First-principles data

## Al1 Be1 Re3 Si4 [Imm2, No. 44], pair: Be Si
a learned potential, in random cells that it relaxed and DFT didn't results
ordering energy by a learned potential: 2 meV per atom

## Fe1 Ga1 N2 [I-42d, No. 122]
DFT-r2SCAN results
energy of formation: -0.3 eV per atom

## Ba1 Sb2 Zn1 [I4/mmm, No. 139]
r2SCAN+rVV10, for the best-conducting or the mean polarisation results
remark: above a zero of ε1 at 1.68 eV that is too damped to count
energy of the lowest plasmon for the best-conducting or the mean polarisation: 12.18 eV

## CsLiCaS2 [I-4m2]
DFT-r2SCAN results
density: 2.76 g/cm³
energy above competing phases: 99 meV/atom

## Li2MgCl4 [Cmc21]
PBEsol, for one domain at 0 K results
size of the longitudinal piezoelectric coefficient d along c: 27.0 pC/N

## BaNi2B2C2 [I4/mmm]
DFT-PBE results
energy of formation: -0.1 eV per atom

## Tc3 Zr1 [Fm-3m, No. 225]
DFT-PBEsol results
density: 10.32 g/cm³
states at Fermi level: 1.18 per eV per atom

## hexagonal LiBH4 [P63mc]
DFT-HSE06 results
calculated least direct gap: 8.49 eV